Simulation summary

DFT-PBEsol predicts that Sc3AlB2N6 (Cm) has a cell volume per atom of 10.5 Å^3/atom.